Computed values

compound; case; method; remark; Maxwellian electron-impact ionization rate coefficient at Te = 2 eV [m³/s]; Maxwellian electron-impact ionization rate coefficient at Te = 3 eV [m³/s]; Maxwellian electron-impact ionization rate coefficient at Te = 5 eV [m³/s]; Maxwellian electron-impact ionization rate coefficient at Te = 10 eV [m³/s]
gaseous SiOF(OH); name: fluoro(hydroxo)oxosilicon; binary-encounter-Bethe (BEB) theory on Hartree-Fock orbitals with an ωB97M-V threshold; not checked against measurements; 6.7e-17; 6.8e-16; 5.4e-15; 3.4e-14
gaseous Ru(C2H4)(CO)3; name: tricarbonyl(ethylene)ruthenium; binary-encounter-Bethe (BEB) theory on Hartree-Fock orbitals with an ωB97M-V threshold; "not checked against measurements; Hartree-Fock's electronic state may differ from DFT's"; 5.6e-16; 3.6e-15; 2.1e-14; 1.1e-13
gaseous Si(nPr)F2; name: difluoro(propyl)silicon; binary-encounter-Bethe (BEB) theory on Hartree-Fock orbitals with an ωB97M-V threshold; not checked against measurements; 2.4e-16; 1.8e-15; 1.2e-14; 7e-14
gaseous WF5(NCO); name: pentafluoro(isocyanato)tungsten; binary-encounter-Bethe (BEB) theory on Hartree-Fock orbitals with an ωB97M-V threshold; "not checked against measurements; Hartree-Fock's electronic state may differ from DFT's"; 4.2e-17; 5.2e-16; 5.3e-15; 4.3e-14
gaseous c-C5HF7; name: 1,3,3,4,4,5,5-heptafluorocyclopentene; binary-encounter-Bethe (BEB) theory on Hartree-Fock orbitals with an ωB97M-V threshold; not checked against measurements; 4.5e-17; 5.5e-16; 5.7e-15; 4.8e-14
gaseous SnMeBr; name: bromo(methyl)tin; binary-encounter-Bethe (BEB) theory on Hartree-Fock orbitals with an ωB97M-V threshold; not checked against measurements; 6.1e-16; 4.1e-15; 2.3e-14; 9.9e-14
gaseous IrCp(CO)(CNMe); name: carbonyl(cyclopentadienyl)(methyl isocyanide)iridium; binary-encounter-Bethe (BEB) theory on Hartree-Fock orbitals with an ωB97M-V threshold; "not checked against measurements; Hartree-Fock's electronic state may differ from DFT's"; 1.5e-15; 8e-15; 4e-14; 1.8e-13
gaseous CF3NO; name: trifluoronitrosomethane; binary-encounter-Bethe (BEB) theory on Hartree-Fock orbitals with an ωB97M-V threshold; not checked against measurements; 4e-17; 3.8e-16; 3.3e-15; 2.5e-14
gaseous Mg(OEt)2; name: diethoxomagnesium; binary-encounter-Bethe (BEB) theory on Hartree-Fock orbitals with an ωB97M-V threshold; not checked against measurements; 4.1e-16; 3.2e-15; 2.1e-14; 1.1e-13
gaseous Al(SiCl3)Cl2; name: dichloro(trichlorosilyl)aluminium; binary-encounter-Bethe (BEB) theory on Hartree-Fock orbitals with an ωB97M-V threshold; not checked against measurements; 2.7e-16; 2.9e-15; 2.3e-14; 1.3e-13
gaseous InMeF2; name: difluoro(methyl)indium; binary-encounter-Bethe (BEB) theory on Hartree-Fock orbitals with an ωB97M-V threshold; not checked against measurements; 5e-17; 6.1e-16; 5.6e-15; 3.9e-14
gaseous AlH(NEtMe2); name: (ethyldimethylamine)hydridoaluminium; binary-encounter-Bethe (BEB) theory on Hartree-Fock orbitals with an ωB97M-V threshold; not checked against measurements; 2.5e-15; 1e-14; 4e-14; 1.5e-13
gaseous Nb(vinyl)F4; name: tetrafluoro(vinyl)niobium; binary-encounter-Bethe (BEB) theory on Hartree-Fock orbitals with an ωB97M-V threshold; "not checked against measurements; Hartree-Fock's electronic state may differ from DFT's"; 8.9e-17; 9.1e-16; 7.7e-15; 5.2e-14
gaseous HfCl(OH); name: chloro(hydroxo)hafnium; binary-encounter-Bethe (BEB) theory on Hartree-Fock orbitals with an ωB97M-V threshold; "not checked against measurements; Hartree-Fock's electronic state may differ from DFT's; the spin-orbit correction may lower a closed shell slightly too much"; 8.5e-16; 4.5e-15; 2.1e-14; 8.5e-14
gaseous WO2Me; name: methyldioxotungsten; binary-encounter-Bethe (BEB) theory on Hartree-Fock orbitals with an ωB97M-V threshold; "not checked against measurements; Hartree-Fock's electronic state may differ from DFT's"; 1.4e-16; 1.3e-15; 9.6e-15; 5.6e-14
gaseous NbF2; name: niobium difluoride; binary-encounter-Bethe (BEB) theory on Hartree-Fock orbitals with an ωB97M-V threshold; "not checked against measurements; Hartree-Fock's electronic state may differ from DFT's"; 3.1e-16; 1.8e-15; 9.3e-15; 4.3e-14
gaseous TiCl3(OSiH3); name: trichloro(siloxo)titanium; binary-encounter-Bethe (BEB) theory on Hartree-Fock orbitals with an ωB97M-V threshold; "not checked against measurements; Hartree-Fock's electronic state may differ from DFT's"; 1.8e-16; 2.1e-15; 1.8e-14; 1.1e-13
gaseous BF2(NH3); name: amminedifluoroboron; binary-encounter-Bethe (BEB) theory on Hartree-Fock orbitals with an ωB97M-V threshold; not checked against measurements; 4.4e-16; 2e-15; 8.5e-15; 3.9e-14
gaseous SnH2(iPr); name: dihydrido(isopropyl)tin; binary-encounter-Bethe (BEB) theory on Hartree-Fock orbitals with an ωB97M-V threshold; not checked against measurements; 6.6e-16; 4.1e-15; 2.2e-14; 1e-13
gaseous SnCl4(NH3); name: amminetetrachlorotin; binary-encounter-Bethe (BEB) theory on Hartree-Fock orbitals with an ωB97M-V threshold; not checked against measurements; 3e-16; 3e-15; 2.3e-14; 1.3e-13
gaseous Ir(C5Me5)(CO); name: carbonyl(pentamethylcyclopentadienyl)iridium; binary-encounter-Bethe (BEB) theory on Hartree-Fock orbitals with an ωB97M-V threshold; "not checked against measurements; Hartree-Fock's electronic state may differ from DFT's; a ground state's spin is unsure"; 1.7e-15; 8.9e-15; 4.6e-14; 2.2e-13
gaseous CoF4; name: cobalt tetrafluoride; binary-encounter-Bethe (BEB) theory on Hartree-Fock orbitals with an ωB97M-V threshold; "not checked against measurements; Hartree-Fock's electronic state may differ from DFT's"; 7e-18; 1.5e-16; 2.1e-15; 2e-14
gaseous AlCl3(thf); name: trichloro(tetrahydrofuran)aluminium; binary-encounter-Bethe (BEB) theory on Hartree-Fock orbitals with an ωB97M-V threshold; not checked against measurements; 3.1e-16; 3.2e-15; 2.4e-14; 1.4e-13
gaseous Zn(OH)2; name: dihydroxozinc; binary-encounter-Bethe (BEB) theory on Hartree-Fock orbitals with an ωB97M-V threshold; not checked against measurements; 8.6e-17; 8.5e-16; 6.3e-15; 3.6e-14